Calculated properties

When an O atom (bonded to 1 In and 3 Zn; 2.63 Å from the defect) at an O vacancy holding two H (charge 0; as two H on metals; the missing O was bonded to 3 Ga; nearest metals Ga at 1.6 Å, Ga at 2.1 Å, Ga at 2.8 Å, Ga at 2.9 Å and Zn at 3.3 Å) in a-InGaZnO4 (cooling rate 3 K/ps) is calculated with LAK on r2SCAN geometries (remark: such values missed their lab check; a learned potential made the glass; includes a lasting rearrangement of the glass), the quadrupole coupling C_Q of ¹⁷O is -1.49 MHz.

When butanal adsorbed on amorphous SiO2 with 2.1 OSiMe3 and 2.1 OH per nm² (coverage 0.69 per nm², reacted: C5H11O (with CH3 from the surface, on Si)) is calculated with HSE06-D3//r2SCAN+rVV10 (remark: not checked against measurements; one small patch, and a learned potential made the glass; the surface is metastable, as it has a lower form; other products may be lower), the reactive adsorption energy from the gas (negative if exothermic) is -1.90 eV.